| crystal | space group | theory | atomic volume [Å^3/atom] |
|---|---|---|---|
| monoclinic Ge3Hg4SnSr6 | C2, no. 5 | DFT (PBEsol) | 30 |
| Ca2Mg10AlIn2Ga | C2 | HISS | 24 |